Simulation summary

We ran transition-state theory on PBEsol with r2SCAN+rVV10's prefactor on a single In adatom at a B step (with a triangular microfacet) of Ir(111) (remark: the same calculation in r2SCAN+rVV10 missed its lab check on barriers; only a scale, as the barrier is under 3 kT) and found that its on-terrace surface-diffusion hopping rate per path at 25 °C is 6.1e+10 s⁻¹, its on-terrace surface-diffusion hopping rate per path at 100 °C is 1.1e+11 s⁻¹, its on-terrace surface-diffusion hopping rate per path at 250 °C is 2.2e+11 s⁻¹ and its on-terrace surface-diffusion hopping rate per path at 400 °C is 3.2e+11 s⁻¹.